YWO$_3$N [Pc, #7]
functional: r²SCAN+rVV10
heat of formation: -2.59 eV atom⁻¹

Ti$_3$P [Cmcm, #63]
functional: r2SCAN meta-GGA
heat of formation: -0.90 eV atom⁻¹

Be$_2$PdS$_3$ [P$\bar{4}$m2, #115]
functional: HSEsol
heat of formation: -1.01 eV atom⁻¹

MnCrCl$_4$ [Fdd2, #43]
functional: r²SCAN+U+rVV10
heat of formation: -1.47 eV atom⁻¹